Computed values

| Formula | Symmetry | Method | Bare plasma frequency ωpl [eV] | Root-mean-square Fermi velocity [×10⁵ m/s] | ρλ [×10⁻¹⁶ Ω m²] | Lowest plasma frequency ωp [eV] | Maximum Drude plasma frequency [eV] | Best-axis ρλ [×10⁻¹⁶ Ω m²] |
|---|---|---|---|---|---|---|---|---|
| monoclinic Pd2Mg2Sc3 | No. 12 | DFT-r2SCAN | 3.05 | 3.11 | 17.8 | 2.53 | 3.58 | 13.1 |
| orthorhombic ZnHg2O3 | No. 36 | DFT-r2SCAN | 0.33 | 1.88 | 978 | 0.22 | 0.41 | 595 |
| orthorhombic Al2PtPd2 | No. 36 | DFT-r2SCAN | 4.66 | 6.55 | 15.9 | 4.26 | 5.17 | 13.2 |
| trigonal WTa6Ti2 | No. 164 | DFT-r2SCAN | 4.33 | 3.33 | 9.82 | 4.29 | 4.39 | 9.37 |
| hexagonal Cu2Ni3Ac | No. 191 | DFT-r2SCAN | 3.54 | 3.60 | 15.0 | 3.19 | 4.14 | 12.2 |
| rhombohedral GaAu8Cu6 | No. 148 | DFT-r2SCAN | 6.28 | 9.08 | 11.9 | 5.63 | 6.58 | 10.9 |
| rhombohedral PtBa2Ge | No. 160 | r²SCAN+rVV10 | 2.37 | 3.95 | 44.7 | 1.19 | 2.78 | 34.5 |
| orthorhombic BiAg5Mg6 | No. 71 | DFT-r2SCAN | 5.49 | 8.90 | 15.2 | 5.03 | 6.21 | 12.1 |
| tetragonal Ir3YP | No. 107 | DFT-r2SCAN | 3.51 | 3.97 | 16.8 | 2.81 | 3.81 | 14.3 |
| hexagonal Sn3Sc5S | No. 193 | DFT-r2SCAN | 1.65 | 2.04 | 39.2 | 1.58 | 1.78 | 30.5 |
| tetragonal Pt4MnSr2Sb3 | No. 115 | DFT-r2SCAN | 3.00 | 4.32 | 25.6 | 2.53 | 3.20 | 22.4 |
| tetragonal Sn9MgLa2 | No. 123 | DFT-r2SCAN | 5.46 | 7.81 | 13.9 | 5.41 | 5.56 | 13.5 |
| orthorhombic Co10ZrLa | No. 47 | DFT-r2SCAN | 3.23 | 2.84 | 17.7 | 2.68 | 3.97 | 12.8 |
| tetragonal InTiY2N | No. 123 | DFT-r2SCAN | 1.90 | 2.77 | 40.1 | 1.72 | 2.22 | 29.4 |
| orthorhombic VBaSeS2 | No. 38 | DFT-r2SCAN | 1.50 | 2.15 | 52.0 | 0.60 | 2.17 | 24.9 |
| monoclinic Cr5Te8 | - | r²SCAN+rVV10 | 2.33 | 4.27 | 41.7 | 2.23 | 2.52 | 34.1 |